DD-r2SCAN gives Na on the Ga site in zinc-blende GaAs (total spin moment of 1 μB in the -1 charge state and 0 μB in the -2 charge state) (remark: such values missed their lab check) a ħΩ (charge -1, -1/-2 configuration coordinate) of 10 meV, a Franck–Condon shift dFC in charge state -2, from the geometry of charge state -1 of 0.24 eV, a Huang-Rhys parameter for charge state -2, from the relaxed geometry of charge state -1 of 22, a ħΩ (charge -2, -1/-2 configuration coordinate) of 10 meV and an emission FWHM at 0 K for electron capture in charge state -1 of 0.11 eV.

hybrid DFT (HSE06) predicts that Fe on the Ti site in rutile TiO₂ (total spin moment of 4 μB in the +2 charge state and 3 μB in the +1 charge state) (remark: one charge is never the lowest (negative U); the spin is unsure; depends on the cell's size; such values missed their lab check) has a ħΩ (charge +2, +2/+1 configuration coordinate) of 29 meV, a Franck–Condon shift dFC in charge state +1, from the geometry of charge state +2 of 0.98 eV, a Huang-Rhys parameter for charge state +1, from the relaxed geometry of charge state +2 of 26, a ħΩ (charge +1, +2/+1 configuration coordinate) of 30 meV and an emission FWHM at 0 K for electron capture in charge state +2 of 0.51 eV.

DFT (r2SCAN) predicts that B on the Si site in sinoite (Si₂N₂O) (total spin moment of 1 μB in the 0 charge state and 0 μB in the -1 charge state) (remark: such values missed their lab check) has a ħΩ (charge 0, 0/-1 configuration coordinate) of 51 meV, a Franck–Condon shift dFC in charge state -1, from the geometry of charge state 0 of 0.60 eV, a Huang-Rhys parameter for charge state -1, from the relaxed geometry of charge state 0 of 7.3, a ħΩ (charge -1, 0/-1 configuration coordinate) of 66 meV and an emission FWHM at 0 K for electron capture in charge state 0 of 0.58 eV.

DFT (r2SCAN) gives the Ge–B complex (Ge_Si–B_Si) in low quartz (SiO₂) (total spin moment of 2 μB in the +1 charge state and 1 μB in the 0 charge state, with a metastable structure in the 0 charge state) (remark: one charge would lose its carrier to a band; such values missed their lab check) a ħΩ (charge +1, +1/0 configuration coordinate) of 17 meV, a Franck–Condon shift dFC in charge state 0, from the geometry of charge state +1 of 0.64 eV, a Huang-Rhys parameter for charge state 0, from the relaxed geometry of charge state +1 of 15, a ħΩ (charge 0, +1/0 configuration coordinate) of 26 meV and an emission FWHM at 0 K for electron capture in charge state +1 of 0.53 eV.

HISS gives N on O's site in HfSiO4 (I41/amd) (net spin 1 μB at charge +4 and 2 μB at charge +3) (remark: it has rearranged away from the named sites; the same atoms are lower as another defect; one charge is never the lowest (negative U); the spin is unsure; one vibration describes it poorly; such values missed their lab check) a ħΩ (charge +4, +4/+3 configuration coordinate) of 63 meV, a Huang-Rhys parameter for charge state +3, from the relaxed geometry of charge state +4 of 8.0, a ħΩ (charge +3, +4/+3 configuration coordinate) of 55 meV and an emission FWHM at 0 K for electron capture in charge state +4 of 0.42 eV.

DD-r2SCAN gives the Li–Li complex (Li_Zn–Li_Zn) in InGaZnO₄ (P2/m) (ordered cation arrangement, net magnetization 1 μB (q = -1), 0 μB (q = -2)) (remark: the pair isn't bound at some charges; such values missed their lab check) a ħΩ (charge -1, -1/-2 configuration coordinate) of 24 meV, a Franck–Condon shift dFC in charge state -2, from the geometry of charge state -1 of 1.71 eV, a Huang-Rhys parameter for charge state -2, from the relaxed geometry of charge state -1 of 47 and a ħΩ (charge -2, -1/-2 configuration coordinate) of 33 meV.

DFT (r2SCAN) gives a Zn vacancy in zinc-blende ZnSe (total spin moment of 0 μB in the 0 charge state and 1 μB in the -1 charge state, with a metastable structure in the -1 charge state) (remark: the spin is unsure; one vibration describes it poorly; one charge would lose its carrier to a band; such values missed their lab check) a ħΩ (charge 0, 0/-1 configuration coordinate) of 21 meV, a Huang-Rhys parameter for charge state -1, from the relaxed geometry of charge state 0 of 93 and a ħΩ (charge -1, 0/-1 configuration coordinate) of 22 meV.

DFT (r2SCAN) gives the H–N complex (Hᵢ–N_O) in B4 ZnO (total spin moment of 1 μB in the +3 charge state and 0 μB in the +2 charge state) (remark: one charge is never the lowest (negative U); the pair isn't bound at some charges; one charge would lose its carrier to a band; such values missed their lab check) a ħΩ (charge +3, +3/+2 configuration coordinate) of 26 meV, a Franck–Condon shift dFC in charge state +2, from the geometry of charge state +3 of 1.08 eV, a Huang-Rhys parameter for charge state +2, from the relaxed geometry of charge state +3 of 33, a ħΩ (charge +2, +3/+2 configuration coordinate) of 29 meV and an emission FWHM at 0 K for electron capture in charge state +3 of 0.47 eV.

DD-r2SCAN gives In on the Sn site in rutile SnO₂ (total spin moment of 1 μB in the 0 charge state and 0 μB in the -1 charge state) (remark: such values missed their lab check) a ħΩ (charge 0, 0/-1 configuration coordinate) of 26 meV, a Franck–Condon shift dFC in charge state -1, from the geometry of charge state 0 of 1.36 eV, a Huang-Rhys parameter for charge state -1, from the relaxed geometry of charge state 0 of 39, a ħΩ (charge -1, 0/-1 configuration coordinate) of 30 meV and an emission FWHM at 0 K for electron capture in charge state 0 of 0.53 eV.

DD-r2SCAN gives the S–Al complex (S_Ge–Al_Ge) in Ge-I (total spin moment of 1 μB in the 0 charge state and 0 μB in the -1 charge state) (remark: it has rearranged away from the named sites; one vibration describes it poorly; such values missed their lab check) a ħΩ (charge 0, 0/-1 configuration coordinate) of 12 meV, a Huang-Rhys parameter for charge state -1, from the relaxed geometry of charge state 0 of 15 and a ħΩ (charge -1, 0/-1 configuration coordinate) of 13 meV.

DD-r2SCAN predicts that the Zr–La complex (Zr_Hf–La_Hf) in monoclinic HfO₂ (P2₁/c) (total spin moment of 1 μB in the 0 charge state and 0 μB in the -1 charge state) (remark: such values missed their lab check) has a ħΩ (charge 0, 0/-1 configuration coordinate) of 26 meV, a Franck–Condon shift dFC in charge state -1, from the geometry of charge state 0 of 1.63 eV, a Huang-Rhys parameter for charge state -1, from the relaxed geometry of charge state 0 of 51, a ħΩ (charge -1, 0/-1 configuration coordinate) of 28 meV and an emission FWHM at 0 K for electron capture in charge state 0 of 0.62 eV.

hybrid DFT (HSE06) predicts that interstitial Te in zinc-blende CdTe (F4̄3m) (total spin moment of 0 μB in the +2 charge state and 1 μB in the +1 charge state) (remark: the same atoms are lower as another defect; one vibration describes it poorly; such values missed their lab check) has a ħΩ (charge +2, +2/+1 configuration coordinate) of 12 meV, a Huang-Rhys parameter for charge state +1, from the relaxed geometry of charge state +2 of 110 and a ħΩ (charge +1, +2/+1 configuration coordinate) of 12 meV.

hybrid DFT (HSE06) gives Pt on Si's site next to interstitial Si in diamond cubic Si (Fd-3m) (net spin 1 μB at charge +1 and 0 μB at charge 0) (remark: it has rearranged away from the named sites; such values missed their lab check) a ħΩ (charge +1, +1/0 configuration coordinate) of 25 meV, a Franck–Condon shift dFC in charge state 0, from the geometry of charge state +1 of 0.11 eV, a Huang-Rhys parameter for charge state 0, from the relaxed geometry of charge state +1 of 4.5, a ħΩ (charge 0, +1/0 configuration coordinate) of 24 meV and an emission FWHM at 0 K for electron capture in charge state +1 of 0.13 eV.

DD-r2SCAN gives the Li–Al complex (Li_Ga–Al_Ga) in wurtzite GaN (total spin moment of 2 μB in the 0 charge state and 1 μB in the -1 charge state) (remark: such values missed their lab check) a ħΩ (charge 0, 0/-1 configuration coordinate) of 35 meV, a Franck–Condon shift dFC in charge state -1, from the geometry of charge state 0 of 0.74 eV, a Huang-Rhys parameter for charge state -1, from the relaxed geometry of charge state 0 of 16, a ħΩ (charge -1, 0/-1 configuration coordinate) of 42 meV and an emission FWHM at 0 K for electron capture in charge state 0 of 0.42 eV.